First-principles data

r²SCAN+rVV10 run on α-cristobalite SiO2(101) with 4.9 single silanols per nm², etch step (*O)3SiBr + H2O(g) → (*O)3Si(OH) + HBr(g) (H2O replacing Br), 1.63 nm² cell (remark: charges from the smooth valence density) finished: Bader charge of the reacting Si atom at the transition state = 3.14 e, Bader charge of the reacting Br atom at the transition state = -0.70 e, Bader charge of the reacting O atom at the transition state = -1.40 e, Bader charge of the reacting H atom at the transition state = 0.69 e
ωB97M-V/C-PCM//B3LYP-D4 run on water-induced Nb–O bond scission in aqueous NbO(OH)2-ONbO(OH)2 (a molecular model of Nb2O5), 3 further explicit waters, in pure water, hydrolysis (remark: this method missed its lab check; the change with temperature is unreliable; the metal has fewer neighbors than in many solids, so may react far more easily than its film; the metal may hold too few waters; ωB97M-V's barriers on metals are below measured ones; forms with a further bridge, which can be much lower, were left out) finished: log10 of the Eyring rate per bond in s⁻¹ (80 °C, in pure water) = 3.6, log10 of the Eyring rate per bond in s⁻¹ (160 °C, in pure water) = 5.4
B2GP-PLYP-D3(BJ)//ωB97X-D3(BJ) run on dissociation of gaseous LaCl3(AsH3) into LaCl3 and AsH3 (remark: not checked against measurements) finished: bond dissociation energy at 0 K = 0.75 eV
r2SCAN run on amorphous InGaZnO_x (In/Ga/Zn molar ratio 2/2/1), O atom (bonded to 2 In and 1 Ga; 2.94 Å from the defect) at interstitial H (charge -1; as a hydroxyl; nearest metals In at 2.6 Å, In at 2.8 Å, In at 2.9 Å, Ga at 3.0 Å and In at 3.1 Å) (remark: such values missed their lab check; a learned potential made the glass; the structure isn't a minimum in HSE06; metals trap two of the electrons, and in HSE06 such forms are almost never as stable as charge +1; includes a lasting rearrangement of the glass) finished: quadrupole coupling C_Q of ¹⁷O = 4.66 MHz, field-gradient asymmetry η = 0.35